{"compound": "AgInSeTe", "space_group": "R3m", "method": "HSE06", "near-Fermi-level density of states (DOS, window half-width ≈ 0.4 eV) [states/eV per atom]": 0.174}
{"compound": "Mg₂GeSiN₄", "space_group": "I4̄", "method": "DD-r2SCANH", "calculated bandgap [eV]": 5.58}